[r2SCAN+rVV10] 1T-TiSe2 (P-3m1) (remark: doubtful: the average over energy may be far from the value at the Fermi level itself, and can even change the other way): electronic DOS in a window of about ±0.4 eV centered on the Fermi energy = 0.290 states/eV per atom